vacancy-ordered double perovskite Cs₂TeBr₆, -0.75% uniaxial strain parallel to [001]
functional: DFT (r2SCAN)
electron effective mass: 0.45 electron masses

K2LiAg3V2O8 [P-4], -2% biaxial strain in the (001) plane
functional: DFT (r2SCAN)
electron effective mass: 0.87 electron masses

tetragonal MgHg₂ZnTe₄ [I4̄], keeping the CdHg₂ZnTe₄ lattice
functional: DFT-PBEsol
bulk modulus: 41 GPa

SeBr3 [Cm]
functional: GLLB-SC
hole mass (harmonic mean over directions): 2.907 m_e

triclinic MgSiAsP [P1], 58% unlike-species pairs, P1 ordering
functional: hybrid DFT (HSE06)
volume: 22.0 Å³ per atom

monoclinic MgCdSn₄O₆ [Pm], under biaxial strain of +2% in the (001) plane
functional: HSE06+D3(BJ)
theoretical smallest direct gap: 1.724 eV

trigonal TiMn₂Se₆ [P3̄m1], 4 GPa
functional: DFT (LDA)
magnetic moment: 0.61 μB per atom

rhombohedral SnHgS₂ [R3̄m], 1.5 GPa
functional: DFT (r2SCAN)
density of states within about 0.2 eV of the Fermi level: 0.333 states/eV per atom
mean Fermi velocity: 5.543 10⁵ m/s

orthorhombic AuCuS [Cmcm]
functional: PET-OMAD-S (machine-learned potential)
volume: 17.8 Å³ per atom

NaLiSnTeO6 [R3]
functional: SevenNet-l3i5 (machine-learned potential)
bulk modulus: 44 GPa

monoclinic Cd₃S₂Te [Cm], under biaxial strain of +1.5% in the (001) plane
functional: hybrid DFT (HSE06)
longest distance from S to its first shell of neighbours: 2.653 Å
strain normal to the (001) plane: -1.212 %

orthorhombic Ga₄As₃Bi [Amm2], Imm2-ordered
functional: SevenNet-0 (machine-learned potential)
volume: 25.8 Å³ per atom

Ba2TlO3F [P4/nmm]
functional: DFT (r2SCAN)
formation energy: -2.45 eV per atom

FePdSe4 [R-3]
functional: DFT (r2SCAN)
density: 7.327 g/cm³
mean distance to the nearest neighbour: 2.420 Å
lattice constant a: 8.520 Å
lattice constant c: 20.69 Å

monoclinic Yb₂CN₂Cl₂ [C2/m]
functional: DFT (r2SCAN)
transverse speed of sound in a polycrystal: 2.150 km/s
elastic Debye temperature: 277.2 K

tetragonal Mg₃LiAg₂ [P4/mmm]
functional: OFR2
density of states within about 0.2 eV of the Fermi level: 0.315 states/eV per atom